Computed values

## LiVF₄ (lithium vanadium fluoride) (Cmmm)
HSE06 results
largest local magnetic moment (spin contribution): 1.878 Bohr magnetons

## SiO2 (Pmma), F substituting for O (site 2 of 4), 1 in 24
r2SCAN results
total spin magnetic moment of the cell: 1 Bohr magnetons

## Cd2 Mg2 S3 Se1 (Pmmm)
MACE-MPA-0 (machine-learned potential) results
volume: 20.3 Å^3/atom

## Pb6STe5 (P-1), neutral S-on-Te antisite (site 3 of 3), 24-atom cell, from the pure elements
AM05 results
remark: doubtful: it includes the strain energy of another functional's geometry
ΔEf: 0.02 eV